compound	symmetry	system	functional	remark	result
Ba2Sr3Si7 (20-21)	No. 189	-	DFT-r2SCAN	-	surface energy γ 0.67 J m⁻²
Li2MnScCrO5	No. 9	-	DFT-HSE06	-	calculated smallest direct band-gap energy E_g,dir 3.61 eV
U3N5	No. 15	-	DFT-r2SCAN	the magnetic order is undecided	largest atom-resolved magnetic moment 0.99 μ_B; saturation magnetic polarisation J_s 0.30 T; magnetic energy difference ΔE = E_other − E_FM (lowest-energy other order) 9 meV per magnetic atom
MoRu3 (0001)	No. 194	-	DFT-r2SCAN	-	workfunction 4.61 eV
V2Mn2C	P4/mmm	-	DFT-r2SCAN	-	cell volume per atom 11.6 Å³ per atom
AgCu2AsS4	Pmn21	-	DFT-HSE06	-	calculated energy gap 1.31 eV
Co3Ga2	No. 166	double counting: fixed, bands: pbesol, kelvin: 600	PBEsol+DMFT at 600 K with a fixed double counting	-	magnetic-ion contribution to the states at the poorer edge of the DMFT gap (0 if there is no gap or a wide band sets it) 0.00 %
SrPbLa2Ni2Ru2O12	No. 2	-	DFT-r2SCAN	-	formation enthalpy -2.10 eV/atom
SrGa2BiAs	No. 10	start: HSE06	G0W0@HSE06 with spin-orbit coupling	-	classification margin from one-shot GW 0.90 eV; E_inv (G0W0, negative for inverted bands) -0.90 eV; lasting inversion energy E_inv at the G_0W_0 level -0.90 eV
Al2TiS4	I-42d	-	r2SCAN+rVV10	-	formation enthalpy -1.34 eV/atom
Cd2Nb2O6F (210)	No. 227	-	DFT-r2SCAN	-	surface energy γ 0.70 J m⁻²
Mg3VO4	No. 166	-	r2SCAN+U	-	ρ 4.12 g cm⁻³; E_hull (compound itself excluded from the hull) 0 meV atom⁻¹